1. Sr2PtBr8 [C2/m]: r²SCAN+rVV10 mean atoms-in-molecules (AIM) basin volume for Sr 20.1 Å³, mean atoms-in-molecules (AIM) basin volume for Pt 16.0 Å³, mean atoms-in-molecules (AIM) basin volume for Br 36.7 Å³
2. La6Ge2PN [P21/c]: r²SCAN+rVV10 nearest-neighbour La–N distance 2.61 Å, nearest-neighbour La–P distance 2.91 Å, nearest-neighbour La–Ge distance 3.10 Å
3. Y2Co3AlGe4 [P-4m2]: DFT-r2SCAN computed band gap Eg 0.00 eV
4. trigonal NaTcF₆ [P312]: DFT-r2SCAN formation energy relative to the convex hull 0.0 meV per atom, E_coh per atom 4.12 eV atom⁻¹, mass per unit volume 3.39 g/cm3
5. BaNiScS3 [P-1]: DFT-r2SCAN electron DOS effective mass 7.4 mₑ, effective density of states at the conduction band edge at 300 K 5.1e+20 cm⁻³, CB1–CB2 separation within the CBM spin channel 0.00 eV, effective mass of a hole (m*h) 1.9 mₑ, hole DOS effective mass 2.7 mₑ, effective density of states in the valence band at 300 K 1.1e+20 cm⁻³
6. trigonal NiV₂O₆ (nickel metavanadate) [P3̄1m]: DFT-HSE06 largest sphere-integrated Ni moment magnitude 1.71 μ_B
7. triclinic C₁₈H₁₇FO₂S [P1̄]: r²SCAN+rVV10 nearest-neighbour C–H distance 1.08 Å, nearest-neighbour C–F distance 1.35 Å, nearest-neighbour C–O distance 1.36 Å, dNN(C–C) 1.37 Å, nearest-neighbour O–S distance 1.50 Å
8. tetragonal La₂Pd₄CuSb₃ [P4̄m2]: DFT-r2SCAN interband imaginary permittivity ε″ at 3 eV 10, interband imaginary permittivity ε″ at 5 eV 6.9
9. hexagonal Sr₄Au₉Ga₁₃ [P6̄m2]: DFT-r2SCAN nearest-neighbour Au–Ga distance 2.54 Å, nearest-neighbour Sr–Au distance 3.26 Å
10. rhombohedral TaNbC₂ [R3m]: DFT-r2SCAN volume-normalised absorption cross-section of a small spherical particle in water over 400–700 nm 9.6 μm²/μm³, volume-normalised absorption cross-section of a small spherical particle in water over 700–1350 nm 2.0 μm²/μm³
11. orthorhombic MgFe₆Ga₆ [Immm]: DFT-r2SCAN d ln μ/d ln V of the magnetic moment μ 0.93, inverse volume compressibility 117 GPa
12. rhombohedral CaCo(CO₃)₂ [R3̄]: r²SCAN+U shifted to the HSE06 gap absorption threshold for vertical transitions at α = 1 μm⁻¹ 5.39 eV, computed E_onset − Eg 0.71 eV, absorption threshold for vertical transitions at α = 10 μm⁻¹ 6.77 eV, optical absorption coefficient for vertical transitions at a wavelength of 589 nm 0.00 per μm, ideal solar cell efficiency for a 0.5 μm thick absorber with direct absorption only 0.0 %